Computed values

With r2SCAN, we obtain for AgAlTe$_{2}$ (space group I$\bar{4}$2d, No. 122) (+3% [100] uniaxial strain) a static relative permittivity of 9.6.
Calculations on ScGaAl2N4 (space group P3m1) (-0.5% biaxial strain in the (0001) plane) with PET-OMat-S (machine-learned potential) yield a V/N of 11.8 Å³ per atom.
With PBEsol, we obtain for MgCuO2 (space group P-6m2) (remark: without LO-TO splitting) a highest-frequency Γ mode without LO–TO splitting of 556 cm^-1.
Calculations on Ag$_{2}$VNbO$_{6}$ (space group Fm$\bar{3}$m, No. 225) with B3LYP yield a calculated smallest valence-to-conduction band gap at the same k-point of 1.816 eV.
With PBE, we obtain for ScPO$_{4}$ (space group I$\bar{4}$, No. 82) a calculated smallest valence-to-conduction band gap at the same k-point of 5.180 eV.
Experiment gives unstrained Zn (hcp, P63/mmc) a highest zone-centre phonon of 4.57 THz (80 K, Γ3+ mode). With PET-OMat-S (machine-learned potential), we obtain for hcp Zn (-2% [0001] uniaxial strain) (remark: without LO-TO splitting) a highest-frequency Γ mode without LO–TO splitting of 178 cm^-1.
With SevenNet-l3i5 (machine-learned potential), we obtain for cubic perovskite AgMgF3 (space group Pm-3m) a bulk modulus K of 77 GPa.
Calculations on NbSn2S6 (space group P-3m1) with rVV10 yield a V/N of 22.4 Å³ per atom.
Calculations on PbAl$_{2}$HfO$_{6}$ (space group Imm2, No. 44) with LAK (remark: doubtful: it includes the strain energy of another functional's geometry) yield a ΔH$_{f}$ of -2.89 eV atom⁻¹.
Calculations on ZnCl$_{2}$ (space group R$\bar{3}$m, No. 166) with rev-vdW-DF2 yield an elastic stiffness coefficient c$_{33}$ of 28.36 GPa, an elastic stiffness coefficient c$_{44}$ of 6.19 GPa and a ν$_{VRH}$ of 0.293.
Calculations on BeZn$_{3}$Te$_{4}$ (space group P3m1, No. 156) (+5.4% shear deformation between [1$\bar{1}$00] and [0001]) with r2SCAN yield a calculated E$_{g}$ of 2.09 eV.
Calculations on PbSi6C7 (space group R3m) with MACE-MPA-0 (machine-learned potential) yield an elastic stiffness coefficient c$_{44}$ of 96.30 GPa, a ν$_{VRH}$ of 0.252, an aggregate compressional wave velocity V$_{P}$ of 8.816 km s⁻¹, a transverse sound velocity v$_{t}$ of the polycrystalline aggregate of 5.078 km s⁻¹ and a Debye temperature from elastic wave velocities of 741.4 K.
With PBEsol, we obtain for AuAg$_{3}$In (space group R3m, No. 160) (ε$_{biax}$ = -0.75% in the (0001) plane) a mean in-plane normal stress in the tension-positive convention of -0.927 GPa.
With PBEsol, we obtain for Ru$_{2}$PtNiGe$_{4}$ (space group Pm, No. 6) (-2% [100] uniaxial strain) a longest Pt–neighbour distance in the first coordination sphere of 3.243 angstrom and a mean transverse strain ε$_{trans}$ of 0.909 %.
Calculations on a two-dimensional (2D) nanosheet of BiSbS$_{3}$ (biaxial in-plane strain ε = +1.5%) with PBEsol+D3(BJ) yield an energy relative to the unstrained structure of 3.356 meV atom⁻¹ and a mean normal membrane stress (tension positive) of 1.440 N/m.
Calculations on RbW2O6 (space group Fd-3m) (+1.6% biaxial strain in the (001) plane) with RPBE (remark: doubtful: the average over energy may be far from the value at the Fermi level itself, and can even change the other way) yield a density of electronic states g(E) within roughly 0.4 eV on either side of the Fermi level of 0.503 states/eV per atom.
Calculations on ZrMoCSi (space group R3m, No. 160) with optB88-vdW (remark: doubtful: it includes the strain energy of another functional's geometry) yield a ΔH$_{f}$ of -0.41 eV atom⁻¹.
Calculations on Sn$_{2}$CGe (space group Cm, No. 8) with PET-OMat-S (machine-learned potential) yield a frequency of the lowest Γ-point optical mode (negative values denote imaginary frequencies) of 37.13 cm^-1.
With PBEsol, we obtain for RhPt (space group R$\bar{3}$m, No. 166) a unit-cell parameter a of 2.726 angstrom, a c-axis lattice parameter of 13.31 angstrom, a density ρ of 17.33 g/cm³, an average nearest-neighbor distance ⟨d$_{NN}$⟩ of 2.720 angstrom, a shortest center-to-vertex distance in the Rh coordination polyhedron of 2.720 angstrom and a longest Rh–neighbour distance in the first coordination sphere of 2.726 angstrom.
Calculations on Ge$_{2}$VSbTe$_{5}$ (space group P3m1, No. 156) (-2.25% biaxial strain parallel to (0001), zero out-of-plane strain) with rev-vdW-DF2 yield an average nearest-neighbor distance ⟨d$_{NN}$⟩ of 2.842 angstrom, a shortest center-to-vertex distance in the V coordination polyhedron of 2.736 angstrom and a longest V–neighbour distance in the first coordination sphere of 2.818 angstrom.
With PW91, we obtain for a two-dimensional (2D) nanosheet of Sn$_{2}$SiGeSe$_{8}$ (biaxial in-plane strain ε = +2.4%) an ionization potential of 6.02 eV.
Calculations on ordered Sc$_{0.5}$Ga$_{0.5}$N (space group P3m1, No. 156) (+4.5% biaxial strain parallel to (11$\bar{2}$0), zero out-of-plane strain) with PBEsol yield an average nearest-neighbor distance ⟨d$_{NN}$⟩ of 2.034 angstrom, a shortest center-to-vertex distance in the Ga coordination polyhedron of 1.997 angstrom and a longest Ga–neighbour distance in the first coordination sphere of 2.113 angstrom.
With r2SCAN, we obtain for Ba$_{3}$ZrTi$_{2}$O$_{9}$ (space group Pmm2, No. 25) (16 GPa) an electron effective mass m* of 0.81 m₀.
With MACE-MPA-0 (machine-learned potential), we obtain for Li$_{3}$Fe$_{3}$PdO$_{8}$ (space group R$\bar{3}$m, No. 166) (ε$_{biax}$ = -1.6% in the (0001) plane) an energy relative to the unstrained structure of 4.999 meV atom⁻¹ and a mean in-plane normal stress in the tension-positive convention of -4.766 GPa.